Calculated properties

- Co₂Si₂Ta (space group I4/mmm): r2SCAN meta-GGA (remark: doubtful: the average over energy may be far from the value at the Fermi level itself, and can even change the other way) density of states within about 0.2 eV of the Fermi level 0.417 states/eV per atom
- Au₅F₈In (space group R3̄m): SCAN density of states within about 0.4 eV of the Fermi level 0.697 states/eV per atom